Calculated properties

PBEsol run on In2Al5P2As5 (#8), substitutional Pb impurity at the In site (next to 4 As), 1 in every 6 substituted finished: substitution energy E_sub = 1.4 eV
HSE06 run on Sr2Mg3GaSn4 (#115), neutral Sn vacancy (site 3 of 3), 30-atom supercell finished: DOS within ~0.4 eV of E_F = 0.313 states/eV per atom
r²SCAN run on alpha-LaB3O6, substitutional H impurity at the O site (site 1 of 3), 1 in every 36 substituted finished: total magnetization of the cell = 1 μ_B, largest single-site spin moment (m_max) = 0.146 μ_B
HSE06 run on Nb4W3 (#166) finished: DOS within ~0.2 eV of E_F = 0.724 states/eV per atom
HSEsol run on Ti2WCo3Ge3(010) surface (#38), film 10.5 angstroms in thickness (remark: doubtful: the cells may be in different spin or electronic states, so their differences needn't come from the stated change) finished: DOS within ~0.2 eV of E_F = 0.190 states/eV per atom, spin polarization P close to the Fermi level = 10.06 %, largest single-site spin moment (m_max) = 1.874 μ_B
HSE06 run on FeRh4 (I4/mmm), neutral Rh vacancy (next to 12 Rh), 25-atom cell (remark: not the ground state) finished: largest single-site spin moment (m_max) = 3.616 μ_B
TM run on Rh5NiIn6 (#10), neutral Rh vacancy (site 2 of 3), 24-atom supercell finished: DOS within ~0.4 eV of E_F = 0.463 states/eV per atom
PBEsol run on Hf2ZrS4Se2 (#8), ultrathin sheet, 1-layer-thick film finished: computed energy gap = 0.8 eV
PET-OMat-S (machine-learned potential) run on Nb2Mo2S3Se5 (P3m1), Te substituting for Se (site 2 of 5), 1 in 15 (remark: doubtful: it includes the strain energy of another functional's geometry) finished: substitution energy E_sub = 0.5 eV
PBEsol run on Ta10AlZn (C2/m) finished: DOS within ~0.4 eV of E_F = 0.942 states/eV per atom, ΔH_mix relative to Ta5Al (Cmmm) and Ta5Zn (Cmmm) = -0.771 meV per atom
r²SCAN run on VMo6 (#166), neutral vanadium antisite on the Mo site (next to 8 Mo), 28-atom host supercell, Mo-rich regime finished: E_form = 0.2 eV
HSE06 run on Hf6ZnSn2, slab model of the (10-10) surface, ca. 13 Å thick, in the ordered crystal's own setting, outermost Sn sites occupied by Pb (remark: doubtful: the average over energy may be far from the value at the Fermi level itself, and can even change the other way) finished: DOS within ~0.2 eV of E_F = 0.683 states/eV per atom
PET-OMat-S (machine-learned potential) run on Ta2NbAg6 (R-3m) finished: shear sound speed (polycrystalline) = 2.098 km s⁻¹, Debye temperature from elastic constants = 270.0 K
PBEsol run on CeRuAsO (P4/nmm), (100) surface, 8.1 Å film finished: work function φ = 3.8 eV
HSE06 run on LaCuIrGe2 (I-4m2), (100) surface, 8.3 Å film (remark: doubtful: it includes the strain energy of another functional's geometry) finished: γ_surf = 1.2 J m-2
LDA run on Ba3ZnInGe2 (#15) (remark: doubtful: it includes the strain energy of another functional's geometry) finished: ΔH_mix relative to Ba3Zn2Ge2 (Immm) and Ba3In2Ge2 (Immm) = 5.428 meV per atom